Calculated properties

According to r²SCAN, CoNiPt2 (P4/mmm) has a formation energy of -0.14 eV/atom.